Simulation summary

* Ga8P5N3 (I4/mmm): MACE-MPA-0 (machine-learned potential) ΔE_f 0.17 eV/atom
* trigonal Pb₂SnS₂Se (#156), (112̄0) slab, 6.4 Å film: DFT-PBE average nearest-neighbor distance 2.654 angstrom, slab thickness between the outermost nuclei 4.163 angstrom, separation of the closest pair of atoms 2.531 angstrom